B in place of Ga at the 180° domain wall on (11-20) in wurtzite GaN (the armchair inversion boundary, charge 0, one defect per 114 Å² of wall, wall moving held flat) was studied in PBEsol on r2SCAN+rVV10 geometries (remark: not checked against measurements), where its easier-direction activation barrier for a domain-wall step across the defect equals 2.158 eV, its activation energy of the single wall step that crosses the defect, taken in the harder direction equals 2.158 eV, its overall DW propagation barrier across the defect site (easier direction) equals 2.420 eV, its maximum cumulative energy rise as the domain wall passes the defect, harder direction equals 2.420 eV and its E$_{b}$ of the pristine domain wall (same wall area) equals 2.176 eV.
a proton bound to O at the 180° domain wall on (110) in polar orthorhombic (Pca21) Hf0.5Zr0.5O2 (with the tetragonal pattern reversed and the polar layers in register, cations ordered in planes that alternate along c, charge +1, defect at (0.25, 0.75, 0.25) of the non-polar parent's cell, 3-fold O site, one defect per 74 Å² of wall, wall moving with oxygen crossing the cation plane) was studied in r2SCAN on r2SCAN+rVV10 geometries (remark: not checked against measurements; depends on the cell's width; uncorrected for its images' field, which can attract the wall), where its easier-direction activation barrier for a domain-wall step across the defect equals 0.181 eV, its activation energy of the single wall step that crosses the defect, taken in the harder direction equals 0.273 eV, its overall DW propagation barrier across the defect site (easier direction) equals 0.410 eV and its maximum cumulative energy rise as the domain wall passes the defect, harder direction equals 0.411 eV.
substitutional fluorine at the O site in the 180° polarization domain wall lying on (010) in Pca2_1 HfO$_{2}$ (with the tetragonal pattern kept and the polar layers in register, charge +1, defect at (0.25, 0.75, 0.25) of the non-polar parent's cell, 3-fold O site, one defect per 53 Å² of wall, wall moving with oxygen staying in its cation tetrahedron) was studied in LDA on r2SCAN+rVV10 geometries (remark: not checked against measurements; uncorrected for its images' field, which can attract the wall; may be far too low, as this method favours a form midway through the step), where its easier-direction activation barrier for a domain-wall step across the defect equals 0.244 eV and its activation energy of the single wall step that crosses the defect, taken in the harder direction equals 0.245 eV.